Computed values

Within r2SCAN meta-GGA, polar orthorhombic (Pca21) ZrO2 with Er on 6.25% of the cation sites and compensating vacancies on 1.56% of the O sites ((111) film at -2% biaxial strain, one quasi-random Zr30Er2O63 cell, uniform polarization reversal through the tetragonal structure) (remark: the same calculation in r2SCAN+rVV10 missed its lab check; real films switch at far lower fields) is found to have an intrinsic coercive field from the maximum slope of the switching path, forward of 6.9 MV/cm and an Ec,int from the path's maximum slope, backward direction of 5.1 MV/cm.

Within r2SCAN+rVV10//rev-vdW-DF2, the reaction Cu(hfac)(cod)* → Cu(CF3C(O)CC(CF3)O)(cod)* + H* on Al-terminated θ-CuAl2(001) precovered with 1.6 hfac per nm² (1.83 nm² cell, cod: 1,5-cyclooctadiene, hfac: hexafluoroacetylacetonate) (remark: the same calculation in rev-vdW-DF2 missed its lab check on clean surfaces' barriers; the surface itself rearranges; the layer rearranges into a higher form than its reference, and a lower one may exist; the clean surface was searched harder than the layer; it binds differently on the clean surface) is found to have a coverage-induced shift of the transition-state energy from its clean-surface value, both relative to the gas phase of 0.49 eV.

An O atom (bonded to 4 In; 2.70 Å from the defect) at an O vacancy (charge 0; the missing O was bonded to 4 In; nearest metals In at 1.8 Å, In at 2.1 Å, In at 2.2 Å, In at 2.8 Å and In at 3.5 Å) in amorphous indium gallium zinc oxide with an atomic ratio of In:Ga:Zn = 4:1:1 was studied in r2SCAN meta-GGA (remark: not checked against measurements; a learned potential made the glass; includes a lasting rearrangement of the glass; with the core hole its sign may differ), where its initial-state O 1s core-level binding energy shift relative to the O average in the defect-free film equals 0.14 eV and its O 1s binding energy shift in the initial-state approximation, relative to the same atom without the defect equals 0.21 eV.

Within r2SCAN meta-GGA, diamond (space group Fd-3m) doped with 3.12 at.% substitutional antimony on carbon sites (5.5×10²¹ atoms/cm³) (periodic array of neutral dopants, at the undoped r2SCAN lattice) (remark: not checked against measurements) is found to have a spin-orbit-induced change in the band-filling energy EF − Ec of the undoped host at equivalent rigid-band electron doping of 0.000 eV.

a 4-atom Ni cluster on CH3-terminated Si(111), with one CH3 per top-layer Si atom (lowest form found, unreacted with the surface) was studied in r2SCAN+rVV10 (remark: this method missed its lab check; an atom lies within the surface; may include a change of the surface itself; the lowest form lies wholly beneath the top layer; the flat form isn't level), where its adatom detachment energy (one atom, final state an isolated adatom) equals 0.65 eV.

Within r2SCAN meta-GGA, interstitial H in amorphous SnO2 (156-atom sample no. 6) (remark: a learned potential made the glass; not checked against measurements) is found to have an E_mean over all O sites − E_min (lowest found), charge state +1 of 1.18 eV and a std. dev. of E over all O sites, charge state +1 of 0.45 eV.

Within HSE06 on r2SCAN geometries, a Zn atom (neighbours O at 1.88, 1.92, 2.00 and 2.06 Å; nearest metal Zn at 3.00 Å; 3.07 Å from the defect) at interstitial H (charge +1; as a hydroxyl; nearest metals Zn at 2.3 Å, Ga at 2.5 Å, Zn at 2.5 Å, In at 2.7 Å and Ga at 2.9 Å) in amorphous In-Ga-Zn oxide (In:Ga:Zn = 2:1:2) (remark: such values missed their lab check; a learned potential made the glass) is found to have a ⁶⁷Zn NMR quadrupolar coupling parameter C_Q of -25.9 MHz and an EFG asymmetry parameter η of 0.67.

A platinum substitutional on hafnium (PtHf) in ordered Hf0.5Zr0.5O2 in P2_1 (an ordered alloy, in the growth that favours it most, with chemical potentials relative to the elements of 0 eV for Pt and -9.21 eV for Hf) was studied in r2SCAN with HSE06 band edges + a polaron self-interaction correction (remark: not checked against measurements), where its E_f(q = +1, EF = E_VBM) equals 0.22 eV.

CCHCHCHCC* → CCCHCHCC* + H* on the Si/Ti-terminated C54-TiSi2(131) surface (lattice parameters a < b < c) was studied in rev-vdW-DF2 (remark: not checked against measurements), where its reaction energy with each species adsorbed separately equals 0.30 eV.

A zirconium substitutional on silicon complexed with a fluorine interstitial (Zr_Si–F_i) in α-quartz SiO2 (charge 0, spin 1/2, about C1 symmetry, nucleus: F with 1 O at 2.05 Å, 1 Zr at 2.07 Å and 1 Si at 2.34 Å, part of the defect, 2.05 Å from the atom with the most spin) was studied in r2SCAN on HSE06 geometries (remark: in a test radical the isotropic part was over 25% off the all-electron value), where its a_iso(¹⁹F) equals 349 MHz and its anisotropic hf coupling A_aniso of ¹⁹F (A∥ = A_iso + 2A_aniso) equals 451 MHz.

a Si vacancy near the interface of SiO2 on Si0.75Ge0.25(001) strained to Si (3.5 Å into the Si0.75Ge0.25 from interface 1, at a site bonded to 1 Ge + 3 Si) was studied in HSE06 hybrid DFT (remark: one site in one model; a nearby site is lower; a lower state of another sort isn't counted; includes a wider rearrangement of the stack; not converged with the cell's size; this method missed its lab check; includes rebonding), where its vertical charge transition level above the Si0.75Ge0.25 VBM (charge -1 → -2) equals 1.07 eV, its energy gained by relaxing the defect in charge state -2 from the geometry of charge state -1 equals 0.32 eV, its vertical charge transition level above the Si0.75Ge0.25 VBM (charge -2 → -1) equals 0.52 eV, its energy gained by relaxing the defect in charge state -1 from the geometry of charge state -2 equals 0.23 eV and its mass-weighted distortion ΔQ (-1/-2) equals 18.4 amu^½ Å.

Within RPBE//r2SCAN+rVV10, the reaction OH* + H2S → SH* + H2O (surface group's replacement) on β-Ga2O3(010), hydroxylated, terminal OH 5.8 nm⁻², bridging OH 5.8 nm⁻² (1.37 nm² cell) (remark: not checked against measurements; the barrier may be largely the molecule's release from another site) is found to have a ΔE‡ (from the adsorbed state) of 0.35 eV, a transition state energy with respect to the isolated reactants of 0.47 eV, a reverse barrier from the adsorbed products of 0.35 eV and an overall energy barrier including desorption (largest rise from any state to a later one) of 0.47 eV.

An F atom (bonded to La of the surface; accepting 3 H bonds from O) of reacted HF (split into F (on La) and H (on O)) on hydroxylated hexagonal La2O3(0001), with 10.0 OH per nm² (coverage 0.83 per nm²) was studied in HSE06 ΔSCF on r2SCAN+rVV10 geometries (remark: its lab check passed, but had no case like this; one of several forms of this termination; the surface is metastable, as it has a lower form; other products may be lower; a little less sure, as it converged slowly), where its F 1s binding energy (referenced to the vacuum level of the adsorbate-free surface, calibrated to one measured line) equals 687.11 eV.

antipolar ZrO2, orthorhombic, SG 61 (Pbca) (clamped to the polar phase's (011) plane at +1% biaxial strain, in its own lowest orientation) was studied in r2SCAN+rVV10, where its mean net Bader charge of Zr equals 2.69 e and its mean net Bader charge of O equals -1.35 e.

Within optB88-vdW//rev-vdW-DF2, the surface reaction N2H4(ads) → NH2NH(ads) + H(ads) on Cp-covered Rh(111) (1.3 Cp nm⁻²) (1.57 nm² cell) (remark: not checked against measurements) is found to have a reaction energy with each species adsorbed separately of -0.39 eV.

cubic Al1 As1 in F-43m (under a constant hydrostatic pressure of 8 GPa, in tension along [111], other stresses relaxed, stress and strain counted from the hydrostatic state) was studied in DFT (PBEsol), where its σ_true at 30% tensile strain equals 22.6 GPa.

Within DFT (PBEsol), polar Pca2₁ HfO2 containing Y on 12.5% of cation sites together with compensating O-site vacancies on 3.12% of O sites ((001) film at 0% biaxial strain, one quasi-random Hf28Y4O62 cell, uniform polarization reversal with oxygen crossing the cation planes, through Pbcm) (remark: not checked against measurements) is found to have a polarization switching barrier of 178.5 meV per formula unit, an energy of the switched state referenced to the as-built state, dopants staying on the same sites of 20.6 meV per formula unit and a Ps along c (ΔP/2) of 69.7 μC cm⁻².

a-In-Ga-Zn-O (In:Ga:Zn = 5:1:3) containing an Cl_i defect (at a site where it rests at charge -1 as a chloride ion, with Cl bonded to Zn at 2.32 Å, In at 2.64 Å, Zn at 2.69 Å, Zn at 2.76 Å, Fermi level at the conduction band minimum, against ½Cl2) was studied in DD-PBE0 (remark: a learned potential made the glass; not checked against measurements; one site in one model; includes a lasting rearrangement of the glass), where its E_form, charge state -1 equals -1.47 eV.

Within r2SCAN meta-GGA, an indium substitutional on hafnium complexed with a zirconium substitutional on hafnium (InHf–ZrHf) in baddeleyite-type HfO2 (charge -1) is found to have a net Bader charge of one oxygen atom located 2.9 Å from the center of the defect, for the higher-valued of 2 kinds of site there of -1.30 e, an average Bader charge of 2 O atoms 3.0 Å from the defect center of -1.32 e, a Bader charge of one Hf atom 3.1 Å from the defect center of 2.64 e, a Bader charge of one O atom 3.3 Å from the defect center of -1.35 e, a Bader charge of one O atom 3.7 Å from the defect center of -1.33 e and a Bader charge of one O atom 3.8 Å from the defect center of -1.36 e.

A Ga atom (bonded to 5 O; 3.70 Å from the defect) at an O vacancy holding two H (charge 0; as two H on metals; the missing O was bonded to 3 Ga; nearest metals Ga at 1.7 Å, Ga at 1.9 Å, Ga at 2.1 Å, Zn at 2.9 Å and Ga at 3.0 Å) in amorphous Ga-Zn mixed oxide with a molar Ga-to-Zn ratio of 5:1 was studied in r2SCAN meta-GGA (remark: not checked against measurements; a learned potential made the glass; with the core hole its sign may differ), where its initial-state Ga 1s core-level binding energy shift relative to the Ga average in the defect-free film equals -0.33 eV and its Ga 1s binding energy shift in the initial-state approximation, relative to the same atom without the defect equals 0.03 eV.

Sulfur on a lattice site complexed with tin on a lattice site (SGe–SnGe) in diamond-cubic Ge in Fd-3m (in its lowest form at each charge) was studied in r2SCAN meta-GGA, where its charge-state +1 relaxation volume, Fermi level pinned to the valence band edge equals 16.5 Å³, its relaxation volume ΔV_rel of the +1 charge state, Fermi energy at the conduction band edge equals 23.9 Å³, its dE_f/dε_∥ ((001) biaxial strain, tension positive, charge state +1, EF = E_VBM) equals -96 meV/%, its lowest slope of formation energy vs. tensile strain among defect orientations, uniaxial stress along [110], charge +1, Fermi level at the valence band maximum equals -61 meV/% and its upper limit over orientations of the formation energy vs. tensile strain slope, uniaxial stress along [110], charge +1, Fermi energy at the valence band edge equals -33 meV/%.

Within PBE0-D3(BJ)/SMD//B3LYP-D4, the aqueous oxidation of the Ge-Ge bond of GeH(OH)2-GeH3 (a cluster model of germanium) by H2SO5 (3 further explicit waters, etchant at 1 mol/L, its parts already together, multistep oxidation) (remark: this method missed its lab check; B3LYP-D4 and ωB97M-V disagree, so the saddle may be misplaced; ωB97M-V's barriers for Ge and SiGe are far above those from measured etch rates) is found to have a Gibbs energy of activation at 25 °C taken as the largest increase from the reactants or any preceding minimum of 77.3 kJ mol⁻¹ and a decadic logarithm of the Eyring–Polanyi rate per bond in s⁻¹ at 25 °C with the pre-formed etchant complex at 1 mol dm⁻³ of -0.8.

the reaction SiH3Cl* → SiH3* + Cl* on Si-terminated MnP-type RhSi(011) (axes b < a < c) precovered with 4.4 CH2CHCH2 per nm² (1.58 nm² cell) was studied in harmonic transition-state theory on rev-vdW-DF2 (remark: this method missed its lab check on clean surfaces' barriers; the layer rearranges into a higher form than its reference, and a lower one may exist; the path may rise further; only an estimate, as no saddle converged), where its base-10 logarithm of the per-site reverse rate constant in s⁻¹ at 300 °C and unit coverages equals -0.4 and its log10 of the reactive sticking coefficient at 300 °C, neglecting site blocking by the layer equals -12.4.

Within r2SCAN+rVV10, 6-atom Mg cluster on the Ta(110) surface (lowest heaped or upright form) is found to have a shortest Mg-Mg bond length in the cluster of 2.89 Å, a nearest-neighbour distance to surface Ta of 2.89 Å, a Q_Bader of the cluster of 4.28 e, a net Hirshfeld spin moment of the cluster of 0.0 Bohr magnetons and an adhesion energy relative to the free cluster frozen in its supported geometry (positive = bound) of 10.54 eV.